crystal, system, theory, remark, result
a 4-layer stack of BN in Ab Bc Cb Ac stacking, "sites lettered from the bottom, anions in capitals", optB86b-vdW, not checked against measurements, out-of-plane distance between the interfacial atomic planes of layers 1 and 2 from the bottom 3.259 Å; out-of-plane distance between the interfacial atomic planes of layers 2 and 3 from the bottom 3.268 Å; out-of-plane distance between the interfacial atomic planes of layers 3 and 4 from the bottom 3.259 Å
5-layer stack of MoS2 in AbA BcB CaC AcA BaB stacking, "sites labeled bottom to top, uppercase for anions and lowercase for cations", rev-vdW-DF2, not checked against measurements, out-of-plane distance between the interfacial atomic planes of layers 1 and 2 from the bottom 3.018 Å; out-of-plane distance between the interfacial atomic planes of layers 2 and 3 from the bottom 3.017 Å; out-of-plane distance between the interfacial atomic planes of layers 3 and 4 from the bottom 3.040 Å; out-of-plane distance between the interfacial atomic planes of layers 4 and 5 from the bottom 3.018 Å
a 4-layer stack of WSe2 in AbA BaB AbA BaB stacking, "sites lettered from the bottom, anions in capitals", r2SCAN+rVV10, -, out-of-plane distance between the interfacial atomic planes of layers 1 and 2 from the bottom 3.259 Å; out-of-plane distance between the interfacial atomic planes of layers 2 and 3 from the bottom 3.255 Å; out-of-plane distance between the interfacial atomic planes of layers 3 and 4 from the bottom 3.259 Å
AbA-CaC-AbA-BaB stacking polytype of 4-layer WS2, "sites labeled bottom to top, uppercase for anions and lowercase for cations", r2SCAN+rVV10, -, out-of-plane distance between the interfacial atomic planes of layers 1 and 2 from the bottom 3.129 Å; out-of-plane distance between the interfacial atomic planes of layers 2 and 3 from the bottom 3.121 Å; out-of-plane distance between the interfacial atomic planes of layers 3 and 4 from the bottom 3.136 Å
bilayer WS2 on monolayer MoS2 with the bottom-to-top stacking sequence AbA/CaC/AcA, "atomic planes listed from the bottom, A/B/C for anions, layers strained to share one in-plane unit cell", LDA, not checked against measurements, out-of-plane distance between the interfacial atomic planes of layers 1 and 2 from the bottom 2.912 Å; out-of-plane distance between the interfacial atomic planes of layers 2 and 3 from the bottom 2.948 Å
MoSe2/WSe2/MoSe2 sandwich structure in the AbA/BcB/CaC configuration (bottom/middle/top), "atomic planes listed from the bottom, A/B/C for anions, layers strained to share one in-plane unit cell", rev-vdW-DF2, not checked against measurements, out-of-plane distance between the interfacial atomic planes of layers 1 and 2 from the bottom 3.174 Å; out-of-plane distance between the interfacial atomic planes of layers 2 and 3 from the bottom 3.168 Å